Simulation summary

Q: What does DFT-PBE give for BaSO4 (I-42m)?
A: The mass density is 3.76 g/cc and the cohesive energy is 5.12 eV atom⁻¹.
Measurements on BaSO4 (Pnma) find a cohesive energy of 2929 kJ/mol (298 K, enthalpy of atomisation at 298.15 K). Measurements on BaSO4 (orthorhombic, Pnma) find a density of 4.5 g/cm³ (298 K).

Task: estimate the DFT-PBE result for KWO3 (Pm-3m).
Answer: magnetization M 0.00 μ_B/atom

Task: estimate the DFT-PBEsol result for NaCu2S2 (P-3m1).
Answer: Allen–Dynes logarithmic average frequency 13.8 meV and λ⟨ω²⟩ 112 meV²

Q: What does DFT-r2SCAN give for Fe2VAl (P4/mmm)?
A: The magnetization M is 0.00 μ_B/atom.

Q: What does r²SCAN+D4 give for SeOBr2 (P-1)?
A: The ΔH_f is -0.34 eV atom⁻¹.
When SeOBr2 (phase not stated) is measured, the formation enthalpy is -140 kJ/mol (298.15 K).

Task: estimate the optB86b-vdW result for IrTe2Br (Cmcm).
Answer: ΔH_f -0.20 eV atom⁻¹

Task: estimate the r²SCAN+rVV10 result for NdBr2F (P63/mmc) (remark: 4f levels left out).
Answer: calculated E_g (direct) 4.09 eV

Q: What does DFT-HSE06 give for SnSe (Pm-3m)?
A: The ΔH_f is -0.11 eV atom⁻¹.
As measured, SnSe (Pnma) has a formation enthalpy of -88.7 kJ/mol (298.15 K).

Task: estimate the DFT-r2SCAN result for CsNa2FeAs2 (C2/m).
Answer: ΔH_f -0.37 eV atom⁻¹

Q: What does HSEsol give for PbCu2S2 (I4/mmm)?
A: The magnetization M is 0.00 μ_B/atom.

Q: What does DFT-r2SCAN give for TlSnAs2 (P3m1)?
A: The compression modulus is 37 GPa.

Task: estimate the DD-r²SCANH with spin-orbit coupling result for nordenskiöldine (CaSn(BO3)2).
Answer: calculated band gap 7.78 eV

Q: What does DFT-r2SCAN give for Cu2HfO4 (I41/a)?
A: The ΔH_f is -2.02 eV atom⁻¹.

Q: What does r²SCAN+U give for K4MnMo3O12 (P1)?
A: The mean atomic volume is 17.6 Å³/atom.

Task: estimate the DFT-HSE06 result for Cl (Cmce).
Answer: calculated band gap 3.80 eV

Task: estimate the rev-vdW-DF2 result for PbO (Cmcm).
Answer: mass density 7.84 g/cc and decomposition energy (negative if stable) 30 meV per atom
In experiments on PbO (litharge, P4/nmm), the density is 9.334 g/cm³ (300 K, X-ray cell volume).